DFT results

With HSE06, we obtain for ordered Cr6Cd0.5Hg0.5Ge (Fm-3) a calculated energy gap of 0.00 eV.

With LDA, we obtain for the (1 1 0) face of AlB2P3 (Cmc21) (5.2 Å thick layer) a calculated energy gap of 0.86 eV.

Calculations on the (11-20) face of Be2Cd2HgTe5 (beryllium cadmium mercury telluride) (R3m) (8.6 Å thick layer) with LDA yield a calculated energy gap of 1.43 eV.

Calculations on a sheet of InS with HSEsol yield a calculated energy gap of 2.80 eV.